Computed values

crystal & symmetry & functional & remark & result \\
\hline
AgAuInSn & I$\bar{4}$m2 & DFT-r2SCAN & without LO-TO splitting & maximum zone-center phonon frequency (no LO-TO splitting) 136 cm^-1 \\
SrNiZnAl2 & I4mm & PET-OMat-S (machine-learned potential) & - & average volume per atom 19.5 Å^3/atom \\
KLiZnSe2 & I-4m2 & LDA (VWN) & - & computed band gap 1.62 eV \\
I$_{6}$Li$_{2}$Sn & R$\bar{3}$ & rVV10 & - & B$_{0}$ 17 GPa \\